Simulation summary

crystal	case	method	remark	result
extra O atom at an interstitial site near the amorphous La2O3/amorphous SiO2 interface	inside the amorphous La2O3 film, 3.2 Å off interface 1, +2 state bonded to 4 lanthanum and 1 oxygen, -2 state bonded to 4 lanthanum	DFT-HSE06	one site in one model; a metastable level; includes a wider rearrangement of the stack; the defect moves or rebonds away from this site; not converged with the cell's size; this method missed its lab check	transition level above valence band of amorphous La2O3 (+2/+1) 2.13 eV; transition level below conduction band of amorphous La2O3 (+2/+1) 2.59 eV; transition level above valence band of amorphous SiO2 (+2/+1) 4.24 eV; transition level below conduction band of amorphous SiO2 (+2/+1) 3.23 eV; transition level above valence band of amorphous La2O3 (+1/0) 1.10 eV; transition level below conduction band of amorphous La2O3 (+1/0) 3.63 eV
oxygen vacancy near the a-La2O3/a-HfO2 interface	1.3 Å from interface 1 in a-HfO2, coordinated by 3 Hf and 1 La	HISS	one site in one model; the glass itself may hold the carrier; not converged with the cell's size; the same calculation in HSE06 missed its lab check	transition level above valence band of amorphous La2O3 (0/-2) 4.77 eV